DFT results

Hf2TaGeO8 in Pmm2, No. 25 by PBEsol -> near-Fermi-level density of states (DOS, window half-width ≈ 0.4 eV) 0.176 states/eV per atom
Hf3Ni2Si3 in Cmcm by r²SCAN -> near-Fermi-level density of states (DOS, window half-width ≈ 0.4 eV) 0.445 states/eV per atom
HfNbGe2O8 in I-4 by AM05 (remark: doubtful) -> near-Fermi-level density of states (DOS, window half-width ≈ 0.4 eV) 0.229 states/eV per atom
MnFe2Ni9 in P-3m1, No. 164, under biaxial strain of +3% in the (0001) plane by PBE -> near-Fermi-level density of states (DOS, window half-width ≈ 0.4 eV) 0.855 states/eV per atom, spin polarization P close to the Fermi level -45.93 %, largest single-site spin moment (m_max) 3.415 μB, energy relative to the unstrained structure 22.58 meV atom⁻¹, average in-plane stress (σxx + σyy)/2 (tensile > 0) 9.969 GPa
BiTaC2 in P3m1 by r²SCAN+rVV10 -> near-Fermi-level density of states (DOS, window half-width ≈ 0.4 eV) 0.308 states/eV per atom
HfNb2N3 in P4/mmm, No. 123, under 1.5 GPa by PBEsol -> near-Fermi-level density of states (DOS, window half-width ≈ 0.4 eV) 0.433 states/eV per atom
MnFeNi2 in Pmmm, No. 47, under biaxial strain of -0.75% in the (010) plane by PBEsol -> near-Fermi-level density of states (DOS, window half-width ≈ 0.4 eV) 0.974 states/eV per atom, largest single-site spin moment (m_max) 2.799 μB, energy relative to the unstrained structure 1.049 meV atom⁻¹, average in-plane stress (σxx + σyy)/2 (tensile > 0) -1.941 GPa
Ge3C2S2 in P3, No. 143, under biaxial strain of +2% in the (0001) plane by AM05 -> near-Fermi-level density of states (DOS, window half-width ≈ 0.4 eV) 0.172 states/eV per atom
TaNb3O8 in Cmmm, -1% biaxial strain in the (001) plane by PBEsol -> near-Fermi-level density of states (DOS, window half-width ≈ 0.4 eV) 0.488 states/eV per atom, average in-plane stress (σxx + σyy)/2 (tensile > 0) -3.236 GPa
NbAsP in Cm, -1.5% uniaxial strain along [010] by PW91 -> near-Fermi-level density of states (DOS, window half-width ≈ 0.4 eV) 0.152 states/eV per atom
Hf4Co7Ge6 in Im-3m, No. 229 by PBE -> near-Fermi-level density of states (DOS, window half-width ≈ 0.4 eV) 0.489 states/eV per atom
RuCo4Si10 in C2/m, No. 12, under 8 GPa by r²SCAN -> near-Fermi-level density of states (DOS, window half-width ≈ 0.4 eV) 0.258 states/eV per atom